DFT results

| Compound | Symmetry | Case | Method | Remark | Result |
|---|---|---|---|---|---|
| AsO<sub>6</sub>SnV | P312, no. 149 | - | DFT-PBEsol | not the ground state; without LO-TO splitting | maximum zone-center phonon frequency (no LO-TO splitting) 585 cm⁻¹ |
| Bi<sub>2</sub>O<sub>4</sub>Sr | R-3m, no. 166 | +1.5% uniaxial strain along [11-20] | PBEsol+D3(BJ) | - | strain energy 0.505 meV per atom; uniaxial stress (tension positive) 0.567 GPa |
| Al<sub>3</sub>BN<sub>2</sub>Sb<sub>2</sub> | Cm, no. 8 | - | HSE03 | - | computed E<sub>gap</sub> 0.00 eV |
| Ge<sub>4</sub>Mg<sub>7</sub>Zn | P-43m, no. 215 | - | WC | - | ΔH<sub>f</sub> -0.24 eV atom⁻¹ |
| CaPZn | C2/m, no. 12 | +3% uniaxial strain along [010], other dimensions held | HSE12s | - | computed E<sub>gap</sub> 1.08 eV |
| TaRe2S5Se | P3m1 | - | rVV10 | - | frequency of the lowest Γ-point optical mode (negative values denote imaginary frequencies) 22.65 cm⁻¹ |
| Cl<sub>4</sub>H<sub>2</sub>NaRb | I422, no. 97 | - | DFT-HSE06 | - | computed E<sub>gap</sub> 6.15 eV |
| CdS<sub>2</sub>Zn | P3m1, no. 156 | +1% biaxial strain in the (0001) plane | DFT-PBEsol | - | static dielectric constant κ 9.6 |
| CuMoZn | P4mm, no. 99 | - | DFT-r2SCAN | - | basal-plane ρ<sub>e</sub>-ph at 300 K 12.97 μΩ cm; phonon-induced electrical resistivity in the c direction at 300 K 26.22 μΩ cm; dimensionless electron–phonon coupling λ<sub>el</sub>-ph 0.520; electron mean free path λ (300 K) 7.558 nm |
| Ba<sub>2</sub>Mg<sub>2</sub>Sb<sub>4</sub>Sr | C2/m, no. 12 | - | DFT-PBEsol | without LO-TO splitting | maximum zone-center phonon frequency (no LO-TO splitting) 236 cm⁻¹ |
| InAlAsSb | Pmm2 | - | DFT-HSE06 | - | computed E<sub>gap</sub> 0.81 eV |
| Cs2KCuF6 | Fm-3m | -1.6% biaxial strain in the (111) plane | WC | - | largest single-site spin moment (m<sub>max</sub>) 1.044 Bohr magnetons; strain energy 1.785 meV per atom; direction-averaged in-plane stress σ<sub>ip</sub> (positive for tension) -1.052 GPa |
| Mg2HgZn2O5 | R3m | - | DFT-PBEsol | - | computed E<sub>gap</sub> 0.00 eV |
| AgCd<sub>2</sub>Ga | R3m, no. 160 | - | SOGGA | - | DOS within ~0.2 eV of E<sub>F</sub> 0.293 states/eV per atom; ⟨v<sub>F</sub>⟩ 9.882 10⁵ m/s |
| AsGa<sub>3</sub>InSb<sub>3</sub> | Cm, no. 8 | - | DFT-r2SCAN | without LO-TO splitting | maximum zone-center phonon frequency (no LO-TO splitting) 176 cm⁻¹ |
| Hf<sub>10</sub>PbSi | C2/m, no. 12 | - | BEEF-vdW | doubtful: it includes the strain energy of another functional's geometry | ΔH<sub>f</sub> -0.05 eV atom⁻¹ |